Formula & Space group & System & Functional & Remark & Result \\
\hline
ordered In$_{0.4}$Al$_{0.6}$Sb & #119 & (100) face, film 6.7 angstroms in thickness & HISS & doubtful: it includes the strain energy of another functional's geometry & surface formation energy 0.6 J/m² \\
Mg$_2$Al$_2$Se$_3$Te$_2$ & #164 & - & HSE06+D3 & - & calculated minimum vertical band gap 3.007 eV \\
Ga$_4$AlN$_3$P$_2$ & #5 & In$_\text{Ga}$ defect (4-fold site), substituted fraction x = 1/12 & r2SCAN & - & lattice parameter a 10.87 Å; b lattice parameter 4.918 Å; unit-cell edge length c 7.676 Å; mean dopant–neighbour distance over the 2 closest atoms 2.170 Å; relative variation of the volume per atom 1.856 % \\
Pb5STe4 & C2/m & (010) surface, 9.0 Å film & HSE06 & - & surface formation energy 0.2 J/m² \\
HfSbSe$_4$ & #12 & freestanding sheet, 1-layer-thick film & rVV10 & doubtful & work function Φ 5.9 eV \\
SrRuSi3 & I4mm & - & HSEsol & - & calculated energy band gap 0.0 eV \\
CaPt$_2$O$_4$ & #131 & V$_\text{Pt}^{×}$ defect, 28-atom supercell, referenced to the pure elements & r2SCAN & - & E$_{form}$ 3.9 eV \\
SiSbTe3 & R-3 & 2D sheet, number of layers: 1 & HSE06+D3 & - & valence band maximum below the vacuum level 5.3 eV \\
Ta$_2$Pd$_9$Te & #123 & - & r2SCAN+D3(BJ) & - & DOS within ~0.4 eV of E$_F$ 0.418 states/eV per atom \\
Cs$_2$SeF$_2$Cl$_4$ & #139 & V$_\text{Se}^{×}$ defect, 36-atom supercell, referenced to the pure elements & r2SCAN+D4 & - & E$_{form}$ 7.5 eV \\
Cd$_5$OS$_4$ & #119 & - & LDA & - & calculated minimum vertical band gap 0.428 eV \\
LaCo$_2$Zn$_5$ & #71 & - & PBEsol & without LO-TO splitting & top zone-centre optical mode 265 cm⁻¹ \\